Calculated properties

[binary-encounter-Bethe (BEB) theory on Hartree-Fock orbitals with an ωB97M-V threshold] gaseous GaH2(hmds), name: (bis(trimethylsilyl)amido)dihydridogallium (remark: not checked against measurements): electron-impact ionization rate coefficient (Maxwellian electrons, kT = 2 eV) = 5.6e-16 m³/s, electron-impact ionization rate coefficient (Maxwellian electrons, kT = 3 eV) = 4.9e-15 m³/s, electron-impact ionization rate coefficient (Maxwellian electrons, kT = 5 eV) = 3.5e-14 m³/s, electron-impact ionization rate coefficient (Maxwellian electrons, kT = 10 eV) = 1.9e-13 m³/s
[PBEsol ΔSCF on r2SCAN+rVV10 geometries] (111)-oriented TiN with one NH on every N site of the next growth layer, O atom (bonded to Ti of the surface) of adsorbed atomic O, coverage 1.08 per nm² (remark: its lab check passed, but had no case like this; an idealized termination; a bond of the surface opens): core-level O 1s binding energy (from the Fermi level, calibrated to one measured line) = 529.17 eV
[PBEsol] hydrogen-terminated silicon (100)-(2×1) with one hydrogen atom at each end of every dimer, band of the Si-H stretch of SiH bonded to three Si (the lower in wavenumber of 2 such; 3 modes per cell) at the reacting site after the step Si-H* + Hf(MeCp)2Me(OMe) → Si-Hf(MeCp)2(OMe)* + CH4, 1.2 nm² cell (remark: the product may have lower forms): mean length of the stretching bonds = 1.510 Å
[HSE06-D3(BJ)//r2SCAN+rVV10] β-Si3N4(0001) with 6.0 F and 6.0 NH per nm², ligand transfer F* + SiCl(CH3)3 → Cl* + SiF(CH3)3, which hands Cl to a top Si atom (originally bonded to 3 N and 1 F), 1.50 nm² cell (remark: not checked against measurements): adsorption energy before reaction (negative if bound) = -0.52 eV, reaction energy (from the separated reactants to the separated products) = 0.18 eV, reaction energy (from the separated reactants to the adsorbed products, before desorption) = -0.42 eV, desorption energy of the gaseous product = 0.60 eV
[r2SCAN on HSE06 geometries] corundum (aluminum oxide), Mo_Al, charge +1, spin 1, about C1 symmetry, nucleus: Al with 6 O at 1.85 to 1.97 Å, 3.28 Å from the atom with the most spin: quadrupole coupling eQVzz/h of ²⁷Al = 1.70 MHz, net spin on the atom (in its Voronoi cell) = 0.006 electrons
[G0W0@ωB97X-D3(BJ)//ωB97X-D3(BJ)] gaseous WOCl4(SMe2), name: tetrachloro(dimethyl sulfide)oxotungsten (remark: not checked against measurements): binding energy of occupied level 7 (counted from the highest, with levels of like energy grouped) = 12.8 eV, binding energy of occupied level 8 (counted from the highest, with levels of like energy grouped) = 13.1 eV, binding energy of occupied level 9 (counted from the highest, with levels of like energy grouped) = 13.7 eV, binding energy of occupied level 10 (counted from the highest, with levels of like energy grouped) = 13.9 eV, binding energy of occupied level 11 (counted from the highest, with levels of like energy grouped) = 14.5 eV, binding energy of occupied level 12 (counted from the highest, with levels of like energy grouped) = 14.5 eV
[r2SCAN] ScAl (Pm-3m), Mg migration by the vacancy mechanism, on Sc's site, paired with a vacancy of Sc, rich limits set by the pure elements or spontaneous vacancies, ignoring other compounds (remark: this method missed its lab check; the whole cell distorts, so it may depend on the cell's size; an upper bound; diffusion in real samples may be far faster): activation energy of diffusion with equilibrium vacancies (Sc-rich) = 2.83 eV, activation energy of diffusion with equilibrium vacancies (Al-rich) = 1.85 eV
[HSE06] cubic indium(III) oxide, Ga_In–Oᵢ pair, charge +1, spin 1/2, on the In site with 6 O at a mean 2.19 Å, about C1 symmetry, nucleus: In with 5 O at 2.07 to 2.20 Å, 2.96 Å from the atom with the most spin (remark: the isotropic part lacks core polarization): principal ¹¹⁵In hyperfine value (smallest in size) = -3.98 MHz, principal ¹¹⁵In hyperfine value (middle in size) = -11.5 MHz, principal ¹¹⁵In hyperfine value (largest in size) = -12.3 MHz
[LAK on r2SCAN geometries] substitutionally Mo-doped Zn₂SnO₄ (P₄₁₂₂) (12.5% of Zn sites, 3.1×10²¹ cm⁻³), periodic array of neutral dopants, site beside 6 O, at the undoped r2SCAN lattice, no spin-orbit coupling (remark: not checked against measurements): band velocity relative to the undoped band's (corrected for the array's band folding, at the Fermi surface) = 0.89, spectral weight kept by the unfolded band (at the Fermi surface) = 94 %, share of the band on Mo (at the Fermi surface) = 3.2 %, share of the band on the replaced atom before doping (at the Fermi surface) = 2.0 %
[HSE06 at r2SCAN's lattice] wurtzite zinc(II) oxide (No. 186), Ag_Zn–N_O pair, charge -1, C3v symmetry, local vibrational mode: the only one, 2-fold degenerate (remark: its lab check passed, but had no case like this): harmonic wavenumber = 633 cm-1
[PBEsol] layered hexagonal AlN alloyed with Sb (8.33% of the cation sublattice), flat layers imposed, stress-free, one quasi-random Al44Sb4N48 cell (remark: not checked against measurements): lattice constant a = 3.369 Å, lattice constant c = 4.224 Å
[r2SCAN+rVV10 on rev-vdW-DF2 geometries] pristine GaN(10-10), ordered monolayer of the carboxylic acid C7H6O2 (R-COOH → RCOO* + H*, R = phenyl, H* on a surface anion), 4.06 molecules per nm², 2 per cell (remark: this kind of calculation missed its lab check; such changes were mostly too negative): change in work function on coating (the step in the vacuum level, with no band bending) = -1.26 eV
[r2SCAN] non-crystalline In-Ga oxide of metal composition In:Ga = 1:5, Ga atom (neighbours O at 1.78, 1.85, 1.91 and 1.96 Å; nearest metal In at 3.10 Å; 1.64 Å from the defect) at an O vacancy (charge +2; the missing O was bonded to 3 Ga; nearest metals Ga at 1.6 Å, Ga at 2.4 Å, Ga at 3.1 Å, In at 3.3 Å and Ga at 3.6 Å) (remark: not checked against measurements; a learned potential made the glass; includes a lasting rearrangement of the glass; without the cell's charged background, about 0.2 eV higher per unit of positive charge; with the core hole its sign may differ): initial-state Ga 1s binding-energy shift (relative to its element's mean in the defect-free film) = 0.15 eV, initial-state Ga 1s binding-energy shift (relative to the same atom without the defect) = 0.39 eV
[optB88-vdW//rev-vdW-DF2] *Co(CH₂CHCH₂)(CO)₃ → *Co(CO)₃ + *CH₂CHCH₂ on CoSi(100) (Co/Si-terminated, Si precoverage 14.1 nm⁻²), 1.56 nm² cell (remark: the same calculation in rev-vdW-DF2 missed its lab check on clean surfaces' barriers; the barrier may be far too high, as the path may not begin at the reactant's lowest pose; the surface itself rearranges; DFT didn't follow the whole path): energy of the transition state relative to the gas-phase reactant = 0.06 eV
[B3LYP-D4/C-PCM] the second transition state in the aqueous oxidation of the Si-P bond of SiH2(OH)-PH2 (a cluster model of phosphorus-doped silicon) by H2O2, 3 further explicit waters, etchant at 1 mol/L, multistep oxidation; at this point: 2 H transfers: Si-P distance (bond to the leaving group) = 2.289 Å, magnitude of the imaginary frequency = 470 cm-1
[PBEsol on r2SCAN geometries] hexagonal HfB₂ (hafnium diboride) (No. 191), Ni_Hf (remark: not checked against measurements; may not be converged with the cell's size): solution energy (against bulk Ni and bulk Hf) = 4.50 eV
[HSE06] wurtzite AlN (P63mc), C on N's site next to Zn on Al's site, in its lowest form at each charge (remark: the spin is unsure; not checked against measurements): lowest principal value of the elastic dipole (positive if it expands the crystal) (charge 0) = 3.4 eV, middle principal value of the elastic dipole (positive if it expands the crystal) (charge 0) = 13.0 eV, highest principal value of the elastic dipole (positive if it expands the crystal) (charge 0) = 13.0 eV
[rev-vdW-DF2//r2SCAN+rVV10] InF3(01-12), reaction In* + F* + Htfac(g) → In(tfac)* + HF(g) (tfac = trifluoroacetylacetonate) at a top In atom (originally bonded to 6 F), 1.17 nm² cell (remark: not checked against measurements): reaction energy of the ligand's uptake = -0.28 eV
[rev-vdW-DF2//r2SCAN+rVV10] LaF₃ (0001) surface, ligand transfer F* + Zn(CH3)2 → CH3* + ZnF(CH3), which hands CH3 to a top La atom (originally bonded to 9 F), 1.33 nm² cell (remark: r2SCAN+rVV10 missed its lab check on barriers; a lower path may exist): activation barrier (from the adsorbed state) = 1.86 eV, transition-state energy (relative to the separated reactants) = 1.40 eV, reverse barrier (from the adsorbed products) = 0.23 eV
[RPBE on r2SCAN geometries] hydroxylated monoclinic HfO₂(-111) (2.3 terminal and 2.3 bridging OH per nm²) with 6.1 HF per nm² added, recoil ejection of H2O from the surface, kick along the outward normal to the group H2O as a whole, which has no covalent bonds to the surface and whose O is outermost, 1.31 nm² cell at 0 K (remark: not checked against measurements): frozen-atom removal energy (to take neutral H2O far away with every atom frozen) = 0.57 eV
[HSE06] alpha-quartz silicon dioxide, Sn_Si–Naᵢ pair, charge 0, spin 1/2, about C1 symmetry, nucleus: O with 2 Si at 1.61 to 1.62 Å, 3.46 Å from the atom with the most spin: net p spin on the atom (in its PAW sphere) = 0.007 electrons
[rev-vdW-DF2//r2SCAN+rVV10] N/Rh(111) with 5.4 N atoms nm⁻² adsorbed on the originally clean surface, 0.75 nm² cell (remark: r2SCAN+rVV10 missed its lab check on level shifts; r2SCAN+rVV10's magnetism here may be an artefact): work function = 5.91 eV, change in work function from the unmodified surface = 0.46 eV
[r2SCAN] polar orthorhombic (Pca21) Hf0.5Zr0.5O2 with La on 6.25% of the cation sites and Ta on 6.25% of the cation sites, (001) film at -2% biaxial strain, one quasi-random Hf14Zr14La2Ta2O64 cell, uniform polarization reversal with the polar and spacer layers swapping roles (remark: not checked against measurements): switching barrier = 47.4 meV per formula unit, energy of the reversed state relative to the start, with the dopants left in place = -4.3 meV per formula unit, spontaneous polarization (half the charge switched along c) = 55.9 μC/cm²
[DD-PBE0 on HSE06 geometries] hexagonal lanthana, Ti_La, charge 0, spin 1/2, about Cs symmetry, nucleus: La with 7 O at 2.34 to 2.77 Å, 3.44 Å from the atom with the most spin (remark: hardly checked against measurements for such a metal; the isotropic part lacks core polarization): isotropic ¹³⁹La hyperfine coupling a = 29.1 MHz, axial ¹³⁹La hyperfine coupling b (A∥ = a + 2b) = -0.67 MHz
[r2SCAN] an extra Ni atom in amorphous Si2N2O, charge +2, mean over cells' lowest sites (remark: this method missed its lab check; a learned potential made the glass; the guest binds to a flaw of the glass in some cells): distance from Ni to its nearest atom = 1.93 Å
[r2SCAN] amorphous In-Zn oxide (In:Zn = 1:1), In atom (bonded to 5 O; 2.57 Å from the defect) at interstitial H (charge +1; as a hydroxyl; nearest metals In at 2.6 Å, In at 2.7 Å, In at 2.8 Å, Zn at 3.0 Å and In at 3.1 Å) (remark: not checked against measurements; a learned potential made the glass; without the cell's charged background, about 0.2 eV higher per unit of positive charge; with the core hole its sign may differ): initial-state In 1s binding-energy shift (relative to its element's mean in the defect-free film) = 0.60 eV, initial-state In 1s binding-energy shift (relative to the same atom without the defect) = 0.16 eV
[r2SCAN] trigonal Ta₂N (ditantalum nitride) (No. 162), Sᵢ, most stable site, S takes a site of N and pushes that atom out, S next to 6 Ta and 1 N, host N displaced off the lattice sites, S taken from S2 gas (remark: not checked against measurements; the lowest interstitial has a host atom off its site, which may take a high barrier to reach; in the undisturbed crystal it would dissolve less, bind to vacancies more strongly and perhaps move faster): solution energy (without zero-point energy) = 2.15 eV, solution energy (with zero-point energy) = 2.22 eV
[DD-PBE0 + transition-state theory with r2SCAN prefactors] hydrogen interstitial defect in amorphous In-Ga-Zn oxide of metal composition In:Ga:Zn = 2:3:1, 174-atom sample no. 6 (remark: a learned potential made the glass; the activation energy is too high, to judge by measurements): log10 of the defect's diffusivity in cm²/s (at 100 °C, Fermi level at the conduction band minimum, with trapping at charge -1) = -25.0, log10 of the defect's diffusivity in cm²/s (at 200 °C, Fermi level at the conduction band minimum, with trapping at charge -1) = -20.0, log10 of the defect's diffusivity in cm²/s (at 300 °C, Fermi level at the conduction band minimum, with trapping at charge -1) = -16.8, log10 of the defect's diffusivity in cm²/s (at 400 °C, Fermi level at the conduction band minimum, with trapping at charge -1) = -14.5
[TASK] interstitial H near the interface of amorphous HfO2 on amorphous Al2O3, 1.0 Å into the amorphous Al2O3 from interface 1, bonded to 1 O at charge +1, bonded to 1 Al + 1 Hf at charge -1 (remark: one site in one model; the H stays a proton, with its electrons on the stack's own atoms; the same calculation in HSE06 missed its lab check): effective correlation energy U (charge 0) = -3.53 eV
[PBEsol ΔSCF on r2SCAN+rVV10 geometries] OH-terminated m-ZrO₂(-111) (4.5 bridging OH nm⁻²), surface Zr atom (bonded to 6 O, and to N of the adsorbate; 1.5 Å below the adsorbate-free surface's top heavy atom) beside intact adsorbed SiH(NMe2)3, coverage 0.75 per nm² (remark: its lab check passed, but had no case like this; a bond of the surface opens; less sure for a transition metal in a compound): core-level Zr 3d5/2 binding-energy shift (relative to the substrate's own line) = -0.17 eV
[harmonic transition-state theory on optB88-vdW//rev-vdW-DF2] dissociation of adsorbed MoP(PF₃)₄ into adsorbed Mo(PF₃)₄ and P on Mo/N-terminated β-Mo₂N(001) (remark: the same calculation in rev-vdW-DF2 missed its lab check on barriers; only an estimate, as no saddle converged): log10 of the backward rate constant in s⁻¹ (300 °C, per site at unit coverages) = 3.1
[r2SCAN] single added water, H₂O or 2OH, in amorphous Ga–Zn–O (Ga:Zn = 2:1 at.), charge 0, as a whole molecule, with O bonded to Zn at 2.05 Å (remark: a learned potential made the glass): highest harmonic wavenumber of the defect's atoms, with the host held = 3002 cm-1, Bader charge of that O = -1.29 e